DFT results

PW91 run on MnPtPdNi (space group Pmmm) finished: average volume per atom = 14.0 Å³ per atom
PET-OMat-S (machine-learned potential) run on BaZrFe₄P₄ (space group C2/m), -1.6% (100) biaxial strain finished: average volume per atom = 15.2 Å³ per atom